dehydrated amorphous SiO2 with strained, exposed Si sites and 1.4 free OH/nm², O atom (bonded to C, and to Si of the surface) of intact adsorbed MeCHO, surface concentration Γ = 0.69 nm⁻² by r2SCAN ΔSCF on r2SCAN+rVV10 geometries (remark: its lab check passed, but had no case like this; one small patch, and a learned potential made the glass; the surface is metastable, as it has a lower form; at best metastable, as a reacted form is lower; less sure, as electrons probably drifted into a level that the hole pulls down) => O 1s XPS binding energy referred to the vacuum level of the surface before adsorption and calibrated to a single measured peak 540.64 eV, O 1s binding energy shift relative to the substrate peak 2.47 eV, final-state contribution to the O 1s core-level shift relative to the substrate peak -0.18 eV